Q: What does rev-vdW-DF2 give for a bilayer of PtSSe (S-Pt-Se from the bottom) on H-MoTe2 in AbA AcB stacking (bottom-up stacking notation, uppercase anions, strained into a commensurate 1×1 cell) (remark: not checked against measurements; sensitive to the choice of valence shells)?
A: The E − E(AbA BaC) is 98.71 meV per unit cell and the interlayer spacing d (between the facing atomic planes) is 3.817 angstrom.

Q: What does HSE06-D3(BJ) on r2SCAN+rVV10 geometries give for an antiparallel bilayer of HfS2 on H-MoTe2 in AbA CbA stacking (sites lettered from the bottom, anions in capitals, strained to a common lattice) (remark: not checked against measurements; sensitive to the layer spacing, which this method didn't relax)?
A: The E − E(AbA BaC) is -16.14 meV per unit cell.

Q: What does rev-vdW-DF2 give for an antiparallel bilayer of PtS2 on H-MoTe2 midway between AbA BaC and AbA CbA stacking (bottom-up stacking notation, uppercase anions, strained into a commensurate 1×1 cell) (remark: not checked against measurements; sensitive to the choice of valence shells)?
A: The E − E(AbA BaC) is 25.43 meV per unit cell and the interlayer spacing d (between the facing atomic planes) is 3.263 angstrom.